half-Heusler VCoSb: theory against experiment

Lattice constant a: calculated: DFT-PBEsol 5.746 Å | measured: 5.801 Å (C1_b half-Heusler, 298 K); 5.8 Å (half-Heusler)
Net moment: calculated: DFT (r2SCAN) 0.333 μB/atom; DFT-PBE 0.333 μB/atom; r2SCAN+rVV10 0.333 μB/atom | measured: 0.06 μB (saturation moment per atom, C1b, annealed at 850 C, weak itinerant ferromagnet, static magnetization)